rev-vdW-DF2 gives an ordered monolayer of the carboxylic acid C13H26O2 (R-COOH → RCOO* + ½ H2, R = dodecyl) on bare TiC(100) (5.36 molecules per nm², 1 per cell) (remark: this kind of calculation missed its lab check; such tilts were far too large) a chain tilt θt away from the perpendicular to the surface of 24 °.
rev-vdW-DF2 gives an ordered monolayer of the thiol C10H5F17S (R-SH → RS* + ½ H2, R = 1H,1H,2H,2H-perfluorodecyl) on bare Ti(0001) (3.37 molecules per nm², 1 per cell) (remark: this kind of calculation missed its lab check; r2SCAN+rVV10's magnetism here may be an artefact; such tilts were far too large; without spin, though the layer may be magnetic) a chain tilt θt away from the perpendicular to the surface of 33 °.
rev-vdW-DF2 gives an ordered monolayer of the amine C10H6F17N (R-NH2 → RNH2*, R = 1H,1H,2H,2H-perfluorodecyl) on clean ruthenium (0001) surface (2.65 molecules per nm², 1 per cell) (remark: this kind of calculation missed its lab check; such tilts were far too large) a chain tilt θt away from the perpendicular to the surface of 50 °.
rev-vdW-DF2 gives an ordered monolayer of the alkyne C20H38 (R-C≡CH → RCC* + ½ H2, R = octadecyl) on adsorbate-free TiN(100) (3.74 molecules per nm², 1 per cell) (remark: this kind of calculation missed its lab check; such tilts were far too large) a chain tilt θt away from the perpendicular to the surface of 50 °.
rev-vdW-DF2 predicts that an ordered monolayer of the phosphonic acid C10H6F17O3P (R-PO(OH)2 → RPO3* + H2, R = 1H,1H,2H,2H-perfluorodecyl) on clean silver (111) surface (2.32 molecules per nm², 1 per cell) (remark: this kind of calculation missed its lab check; such tilts were far too large) has a chain tilt θt away from the perpendicular to the surface of 57 °.
rev-vdW-DF2 gives an ordered monolayer of the amine C4H11N (R-NH2 → RNH2*, R = butyl) on clean palladium (111) surface (5.09 molecules per nm², 1 per cell) (remark: this kind of calculation missed its lab check; r2SCAN+rVV10's magnetism here may be an artefact; such tilts were far too large) a chain tilt θt away from the perpendicular to the surface of 31 °.
rev-vdW-DF2 predicts that an ordered monolayer of the phosphonic acid C18H39O3P (R-PO(OH)2 → RPO3H* + ½ H2, R = octadecyl) on bare WC(0001), ending in W (3.42 molecules per nm², 1 per cell) (remark: this kind of calculation missed its lab check; such tilts were far too large) has a chain tilt θt away from the perpendicular to the surface of 52 °.
rev-vdW-DF2 predicts that an ordered monolayer of the carboxylic acid C12H25NO2 (R-COOH → RCOO* + ½ H2, R = 11-aminoundecyl) on clean tantalum (110) surface (4.35 molecules per nm², 1 per cell) (remark: this kind of calculation missed its lab check; such tilts were far too large; a carboxylate has bent over, and binds through its carbon too) has a chain tilt θt away from the perpendicular to the surface of 37 °.
rev-vdW-DF2 gives an ordered monolayer of the phosphonic acid C6H2F5O3P (R-PO(OH)2 → RPO3H* + H*, R = pentafluorophenyl, H* on a surface anion) on bare monoclinic HfO2(001) (1.9 molecules per nm², 1 per cell) (remark: this kind of calculation missed its lab check; such tilts were far too large; protons moved, so the layer isn't quite the equation's product; includes a rearrangement of the surface; the reference surface relaxed to a lower form) a chain tilt θt away from the perpendicular to the surface of 20 °.
rev-vdW-DF2 gives an ordered monolayer of the carboxylic acid C11H5F17O2 (R-COOH → RCOO* + ½ H2, R = 1H,1H,2H,2H-perfluorodecyl) on adsorbate-free RuAl(110) (2.66 molecules per nm², 1 per cell) (remark: this kind of calculation missed its lab check; r2SCAN+rVV10's magnetism here may be an artefact; such tilts were far too large) a chain tilt θt away from the perpendicular to the surface of 48 °.
rev-vdW-DF2 gives an ordered monolayer of C6H6O (R-OH → RO* + H*, R = phenyl, H* on a surface anion) on adsorbate-free rutile-type SnO2(110) (2.33 molecules per nm², 1 per cell) (remark: this kind of calculation missed its lab check; sensitive to the slab's thickness; such tilts were far too large) a chain tilt θt away from the perpendicular to the surface of 62 °.
rev-vdW-DF2 predicts that an ordered monolayer of the alcohol C8H18O (R-OH → RO* + ½ H2, R = octyl) on clean iridium (111) surface (5.24 molecules per nm², 1 per cell) (remark: this kind of calculation missed its lab check; such tilts were far too large) has a chain tilt θt away from the perpendicular to the surface of 31 °.
rev-vdW-DF2 gives an ordered monolayer of the sulfonic acid C8H18O3S (R-SO3H → RSO3* + ½ H2, R = octyl) on adsorbate-free NiAl(110) (4.33 molecules per nm², 1 per cell) (remark: this kind of calculation missed its lab check; such tilts were far too large) a chain tilt θt away from the perpendicular to the surface of 36 °.
rev-vdW-DF2 predicts that an ordered monolayer of the thiol C11H22S (R-SH → RS* + ½ H2, R = undec-10-enyl) on bare Rh(111) (4.02 molecules per nm², 1 per cell) (remark: this kind of calculation missed its lab check; such tilts were far too large) has a chain tilt θt away from the perpendicular to the surface of 46 °.